Computed values

Task: estimate the DFT-PBEsol result for a nanosheet of WSSe in R3m, no. 160 (3 layers) (remark: doubtful).
Answer: electron affinity χ 5.58 eV

Q: What does RPBE give for HfNbN2 in P4/mmm, no. 123?
A: The atomic volume is 11.5 Å³ per atom.